When the As–W exchange defect in W2As3 (C2/m) (charge: 0) is calculated with r2SCAN meta-GGA, the energy required to interchange two atoms on nearby lattice sites is 4.30 eV.
When Co and Sn on each other's sites in Co21Sn2B6 (Fm-3m) (charge: 0) is calculated with r2SCAN meta-GGA, the energy required to interchange two atoms on nearby lattice sites is 0.50 eV.
When the Cd–Zn exchange defect in Cd5ZnO6 (C2/m) (charge: 0) is calculated with r2SCAN meta-GGA, the energy required to interchange two atoms on nearby lattice sites is 0.00 eV.
When the Au–In exchange defect in CaAuIn (Pnma) (charge: 0) is calculated with r2SCAN meta-GGA, the energy required to interchange two atoms on nearby lattice sites is 0.79 eV.
When the Cu–Ti exchange defect in TiCu2P (I4_1/amd) (charge: 0) is calculated with r2SCAN meta-GGA, the energy required to interchange two atoms on nearby lattice sites is 2.53 eV.
When the Mg–Zn exchange defect in MgZn2O3 (Cc) (charge: 0) is calculated with r2SCAN meta-GGA, the energy required to interchange two atoms on nearby lattice sites is 0.02 eV.
We ran r²SCAN+rVV10 on the Bi–Sb exchange defect in Sc4BiSb3 (I4/mmm) (charge: 0) and found that its energy required to interchange two atoms on nearby lattice sites is -0.03 eV.
When the Bi–Mg exchange defect in MgNi2Bi4 (Cmcm) (charge: 0) is calculated with r²SCAN+rVV10, the energy required to interchange two atoms on nearby lattice sites is 1.12 eV.
When the Ba–Zr exchange defect in Ba4Zr3O10 (I4/mmm) (charge: 0) is calculated with r2SCAN meta-GGA, the energy required to interchange two atoms on nearby lattice sites is 5.36 eV.
We ran r2SCAN meta-GGA on the Au–In exchange defect in L21 TbAu2In (charge: 0) and found that its energy required to interchange two atoms on nearby lattice sites is 1.04 eV.
When the Cd–Ge exchange defect in Nd2CdGe2 (P4/mbm) (charge: 0) is calculated with r2SCAN meta-GGA, the energy required to interchange two atoms on nearby lattice sites is 1.62 eV.
We ran r2SCAN meta-GGA on the Co–Mn exchange defect in MnCoP (Pnma) (charge: 0) and found that its energy required to interchange two atoms on nearby lattice sites is 1.18 eV.